DFT results

Formula; Space group; Case; Method; Remark; Result
Pb4SnSTe4; R-3m; -; HSE06; -; computed smallest valence-to-conduction band gap at the same k-point 0.800 eV
FeIr₇; #225; at 20 GPa; r2SCAN; not the ground state; V/N 13.4 A^3/atom
SiBr₂Cl; #12; at 0.5 GPa; r²SCAN+D3(BJ); without LO-TO splitting; highest-frequency Γ mode without LO–TO splitting 593 cm-1
brownmillerite Ca₂Al₂O₅; -; -; r²SCAN+D4; -; static dielectric constant ε0 11.3